DFT results

[DFT-r2SCAN] Ba7PdAg4 in Cm (remark: metallic, and in good metals electrons carry most of the heat): B/G ratio = 2.52, longitudinal elastic wave velocity (v_l) = 2.39 km/s, transverse wave speed c_T = 1.22 km/s, Debye-averaged speed of sound = 1.36 km/s, Θ_D = 116 K, κ_L,min = 0.22 W/m·K
[DFT-r2SCAN] Sc4Mg3Ni in P4/mmm (remark: metallic, and in good metals electrons carry most of the heat): B/G ratio = 1.93, longitudinal elastic wave velocity (v_l) = 5.74 km/s, transverse wave speed c_T = 3.17 km/s, Debye-averaged speed of sound = 3.54 km/s, Θ_D = 379 K, κ_L,min = 0.87 W/m·K
[DFT-r2SCAN] perovskite SrHfS3 in Pnma: B/G ratio = 1.82, longitudinal elastic wave velocity (v_l) = 5.14 km/s, transverse wave speed c_T = 2.89 km/s, Debye-averaged speed of sound = 3.22 km/s, Θ_D = 336 K, κ_L,min = 0.75 W/m·K
[r²SCAN+U] TlCoCl3 in Pbca: B/G ratio = 2.86, longitudinal elastic wave velocity (v_l) = 2.55 km/s, transverse wave speed c_T = 1.25 km/s, Debye-averaged speed of sound = 1.40 km/s, Θ_D = 143 K, κ_L,min = 0.33 W/m·K
[DFT-r2SCAN] Cr4Al13Si4 in F-43m (remark: metallic, and in good metals electrons carry most of the heat): B/G ratio = 1.50, longitudinal elastic wave velocity (v_l) = 8.08 km/s, transverse wave speed c_T = 4.80 km/s, Debye-averaged speed of sound = 5.31 km/s, Θ_D = 639 K, κ_L,min = 1.6 W/m·K
[DFT-r2SCAN] HfAg4Zn5 in P4/mmm (remark: metallic, and in good metals electrons carry most of the heat): B/G ratio = 3.06, longitudinal elastic wave velocity (v_l) = 4.01 km/s, transverse wave speed c_T = 1.92 km/s, Debye-averaged speed of sound = 2.16 km/s, Θ_D = 255 K, κ_L,min = 0.69 W/m·K
[DFT-r2SCAN] Pb3P4O13 in P-1: B/G ratio = 2.21, longitudinal elastic wave velocity (v_l) = 4.06 km/s, transverse wave speed c_T = 2.16 km/s, Debye-averaged speed of sound = 2.41 km/s, Θ_D = 299 K, κ_L,min = 0.81 W/m·K
[DFT-r2SCAN] Nb6GaSn in Amm2 (remark: metallic, and in good metals electrons carry most of the heat): B/G ratio = 2.48, longitudinal elastic wave velocity (v_l) = 5.49 km/s, transverse wave speed c_T = 2.81 km/s, Debye-averaged speed of sound = 3.15 km/s, Θ_D = 358 K, κ_L,min = 0.90 W/m·K
[DFT-r2SCAN] Y2MgAu4Al3 in P-4m2 (remark: metallic, and in good metals electrons carry most of the heat): B/G ratio = 3.36, longitudinal elastic wave velocity (v_l) = 3.99 km/s, transverse wave speed c_T = 1.84 km/s, Debye-averaged speed of sound = 2.07 km/s, Θ_D = 228 K, κ_L,min = 0.58 W/m·K
[DFT-r2SCAN] Na6CoS4 in P63mc: B/G ratio = 2.16, longitudinal elastic wave velocity (v_l) = 4.92 km/s, transverse wave speed c_T = 2.63 km/s, Debye-averaged speed of sound = 2.94 km/s, Θ_D = 316 K, κ_L,min = 0.74 W/m·K
[DFT-r2SCAN] Rb2KPuO5 in Immm: B/G ratio = 3.37, longitudinal elastic wave velocity (v_l) = 3.48 km/s, transverse wave speed c_T = 1.60 km/s, Debye-averaged speed of sound = 1.81 km/s, Θ_D = 201 K, κ_L,min = 0.52 W/m·K
[DFT-r2SCAN] PdAu6Al in Amm2 (remark: metallic, and in good metals electrons carry most of the heat): B/G ratio = 7.14, longitudinal elastic wave velocity (v_l) = 3.33 km/s, transverse wave speed c_T = 1.14 km/s, Debye-averaged speed of sound = 1.30 km/s, Θ_D = 151 K, κ_L,min = 0.48 W/m·K
[DFT-r2SCAN] Li13P4N10Br3 in Fm-3m: B/G ratio = 1.68, longitudinal elastic wave velocity (v_l) = 6.55 km/s, transverse wave speed c_T = 3.77 km/s, Debye-averaged speed of sound = 4.19 km/s, Θ_D = 554 K, κ_L,min = 1.5 W/m·K
[DFT-r2SCAN] LaPtAuSi2 in P4/nmm (remark: metallic, and in good metals electrons carry most of the heat): B/G ratio = 2.13, longitudinal elastic wave velocity (v_l) = 4.65 km/s, transverse wave speed c_T = 2.50 km/s, Debye-averaged speed of sound = 2.79 km/s, Θ_D = 312 K, κ_L,min = 0.76 W/m·K
[DFT-r2SCAN] Ca3Sc2(SeO3)6 in R-3c: B/G ratio = 1.91, longitudinal elastic wave velocity (v_l) = 4.84 km/s, transverse wave speed c_T = 2.69 km/s, Debye-averaged speed of sound = 3.00 km/s, Θ_D = 363 K, κ_L,min = 0.94 W/m·K
[DFT-r2SCAN] Li2S2O7 in Pnma: B/G ratio = 1.79, longitudinal elastic wave velocity (v_l) = 5.33 km/s, transverse wave speed c_T = 3.02 km/s, Debye-averaged speed of sound = 3.36 km/s, Θ_D = 437 K, κ_L,min = 1.2 W/m·K
[DFT-r2SCAN] Sr2InRhO5 in Cmc21: B/G ratio = 2.39, longitudinal elastic wave velocity (v_l) = 4.89 km/s, transverse wave speed c_T = 2.54 km/s, Debye-averaged speed of sound = 2.84 km/s, Θ_D = 351 K, κ_L,min = 0.96 W/m·K
[DFT-r2SCAN] Ti3InCN in P-3m1 (remark: metallic, and in good metals electrons carry most of the heat): B/G ratio = 1.41, longitudinal elastic wave velocity (v_l) = 7.37 km/s, transverse wave speed c_T = 4.45 km/s, Debye-averaged speed of sound = 4.92 km/s, Θ_D = 622 K, κ_L,min = 1.6 W/m·K
[DFT-r2SCAN] Ti3Ir4In in P4/mmm (remark: metallic, and in good metals electrons carry most of the heat): B/G ratio = 2.34, longitudinal elastic wave velocity (v_l) = 5.13 km/s, transverse wave speed c_T = 2.68 km/s, Debye-averaged speed of sound = 2.99 km/s, Θ_D = 359 K, κ_L,min = 0.95 W/m·K
[DFT-r2SCAN] Y6CoS5 in C2/m (remark: metallic, and in good metals electrons carry most of the heat): B/G ratio = 1.52, longitudinal elastic wave velocity (v_l) = 5.64 km/s, transverse wave speed c_T = 3.34 km/s, Debye-averaged speed of sound = 3.70 km/s, Θ_D = 395 K, κ_L,min = 0.88 W/m·K
[DFT-r2SCAN] ZrRu2RhB in P4/mmm (remark: metallic, and in good metals electrons carry most of the heat): B/G ratio = 1.68, longitudinal elastic wave velocity (v_l) = 6.75 km/s, transverse wave speed c_T = 3.89 km/s, Debye-averaged speed of sound = 4.32 km/s, Θ_D = 536 K, κ_L,min = 1.4 W/m·K
[r²SCAN+rVV10] La6Bi2Sb3Te in C2/m (remark: metallic, and in good metals electrons carry most of the heat): B/G ratio = 1.75, longitudinal elastic wave velocity (v_l) = 3.82 km/s, transverse wave speed c_T = 2.18 km/s, Debye-averaged speed of sound = 2.42 km/s, Θ_D = 220 K, κ_L,min = 0.42 W/m·K
[DFT-r2SCAN] LaTiTa3O11 in C2: B/G ratio = 2.61, longitudinal elastic wave velocity (v_l) = 6.16 km/s, transverse wave speed c_T = 3.10 km/s, Debye-averaged speed of sound = 3.48 km/s, Θ_D = 442 K, κ_L,min = 1.3 W/m·K
[DFT-r2SCAN] Ti4CrIn3 in P4/mmm (remark: metallic, and in good metals electrons carry most of the heat): B/G ratio = 2.05, longitudinal elastic wave velocity (v_l) = 5.16 km/s, transverse wave speed c_T = 2.81 km/s, Debye-averaged speed of sound = 3.13 km/s, Θ_D = 357 K, κ_L,min = 0.88 W/m·K